DFT results

HSE06 gives La2OS2 (Ibam) a density of 5.298 g/cm³, a mean distance to the nearest neighbour of 2.585 Å, a lattice constant a of 6.548 Å, a lattice constant b of 11.59 Å, a lattice constant c of 5.912 Å and a mean distance from the S site to its 7 nearest neighbours of 3.059 Å. SCAN+rVV10 gives HfK2O6Ta (Fm-3m) a volume of 13.3 Å³ per atom. MACE-MPA-0+D3(BJ) (machine-learned potential) gives SbSe3Si (R-3) a volume of 25.9 Å³ per atom. PET-MAD-S 1.6+D3(BJ) (machine-learned potential) gives LuN4Sc3 (P-43m) a shear modulus (Hill average) of 43.69 GPa, a Young's modulus (Hill average) of 118.4 GPa, an elastic constant C11 of 165.3 GPa, an elastic constant C12 of 122.1 GPa, an elastic constant C44 of 69.79 GPa and a Poisson's ratio (Hill average) of 0.355.